crystal & symmetry & experiment & theory & remark & result \\
\hline
Be1 Cs2 O4 Si1 & #216 & - & r2SCAN & - & net moment 0.00 μB/atom \\
Ir on GaAs(110) & - & Ir on GaAs: Schottky barrier for electrons 0.91 eV (300 K, n-type, highest reported value) & r2SCAN & - & electron barrier 0.757 eV \\
Ac3Sn & Pm-3m & - & PBE & - & net moment 0.00 μB/atom \\
AgAlSeS & P3m1 & - & r2SCAN+rVV10 & - & density 5.21 g/cm³; energy above competing phases 67 meV/atom; cohesive energy 3.91 eV/atom \\
F3 O1 Ta1 & #63 & - & r2SCAN+rVV10 & - & hole self-trapping energy 0.83 eV; depth of the self-trapped hole's level 2.75 eV \\
Ba1 H3 Na1 & #74 & - & r2SCAN & - & binding energy of a hydrogen-like acceptor 58.21 meV; orbital radius of a hydrogen-like acceptor 7.2 Å; binding energy of a hydrogen-like donor 35.50 meV; orbital radius of a hydrogen-like donor 11.6 Å; static permittivity that screens a point charge 17.2 \\
Al7 Cu3 Ni1 & #160 & - & r2SCAN & - & density 4.41 g/cm³; energy above competing phases 25 meV/atom; cohesive energy 4.07 eV/atom; states at Fermi level 0.27 per eV per atom \\
Bi1 K1 O3 & #148 & - & r2SCAN & - & calculated least direct gap 1.94 eV \\
Si: silicon with 2 C and 2 O added, structure 16d729 & - & - & r2SCAN & - & energy from the start -2.51 eV \\
As2 H1 K1 Ti2 & #123 & - & r2SCAN+rVV10 & - & density 4.04 g/cm³; cohesive energy 3.96 eV/atom; states at Fermi level 0.524 per eV per atom \\
Ba3 Cd1 O20 Pd4 Tb8 & #79 & - & r2SCAN & - & energy of formation -2.83 eV/atom \\
As6 Hg5 In5 Se4 & #115 & - & PBE & - & energy of formation -0.18 eV/atom \\
Ca1 F6 Hf1 & #225 & - & r2SCAN & - & net moment 0.00 μB/atom \\
Al5 Co3 Fe2 & #166 & - & r2SCAN & the magnetic order is undecided & largest atomic moment 0.64 μB; magnetisation 0.04 T; size of the spin polarisation at Fermi level 31 % \\
α-ZrSi & #62 & formation enthalpy -35 kcal/mol (B27 orthorhombic) & r2SCAN & - & energy of formation -0.98 eV/atom \\
C_B(-1,0) C_B(0,0) C_N(-1,-1) C_N(1,1) defect in hBN under (+2, 0)% strain & - & - & ΔSCF with r2SCAN (spin-purified singlet) & - & zero-phonon line 1.840 eV \\